## CaHf5TiTaCo7Sb7As in R3m, temperature: 300
HSE results
four-phonon scattering rate normalized to the total rate for heat-carrying phonons at 300 K (BTE at the HSE06 level): 2.8 %
Λ50 at 300 K (phonon BTE, HSE06): 57.1 nm

## (001)-oriented Pb2Se11 surface in P21, #4
r²SCAN+rVV10 results
surface energy per unit area: 0.18 J m⁻²

## BaPo in P63/mmc
r²SCAN+rVV10 results
V/N: 46.0 Å3/atom

## (010)-oriented La2O5Sn surface in Pnma, #62
r²SCAN results
surface energy per unit area: 0.96 J m⁻²